Simulation summary

| Crystal | System | Functional | Remark | Result |
|---|---|---|---|---|
| amorphous MgSiO3 | reaction Mg-O + HCl → Mg-Cl + H-O of one molecule with one Mg-O bond, at one 1.91 Å bond picked for a low transition state, with the attacked Mg bonded to 5 O, and the leaving O to 1 Si and 2 Mg at angles of 88° and 170° to the bond | PBE0-D3(BJ) on r²SCAN+rVV10 geometries | a learned potential made the glass; the molecule falls apart with no barrier; the attacked bond doesn't fully break | calculated gap of the cell at Γ (in the product) 6.45 eV |
| glassy La₂Si₂O₇ | reaction Si-O + CH3OH → Si-OCH3 + H-O of one molecule with one Si-O bond, one representative site: d(Si–O) = 1.64 Å, attacked Si neighbors 4 O, leaving O neighbors 1 Si + 2 La, ∠Si–O–X = 95°, 118° from this bond | PBE0-D3(BJ) on r²SCAN+rVV10 geometries | a learned potential made the glass | calculated gap of the cell at Γ (before the molecule comes) 6.96 eV |